Computed values

- RhSbSe (P213): r2SCAN+rVV10 volume per atom 19.9 Å^3/atom
- monoclinic Pb₅SnO₈ (P2/m), light: 450, lifetime: 1, gap: G0W0, bands: semilocal: a photovoltaic cell's simulation (drift-diffusion, with G0W0's gap and AMSET on r2SCAN's bands) ηPV (450 nm laser illumination) 0.00 %
- orthorhombic MnAlSi₂ (Cmcm): r²SCAN ΔEf -0.01 eV/atom
- FeCoAl3 (P4mm): r²SCAN ρ 5.38 g/cm³, E_hull (compound itself excluded from the hull) 22 meV per atom, cohesive energy per atom 4.38 eV/atom, D(EF) 0.18 per eV per atom
- orthorhombic TiAuP (Pnma): r2SCAN+rVV10 magnetic moment 0.00 μB per atom
- monoclinic CaBi₂ZrS₆ (P2₁/c): r²SCAN volume per atom 25.4 Å^3/atom
- orthorhombic ThCr₂GeC (Cmcm): GGA-PBEsol magnetic moment 0.00 μB per atom
- tetragonal Mn₅BeB₂ (110) (I4/mcm): r²SCAN surface energy γ 2.53 J/m2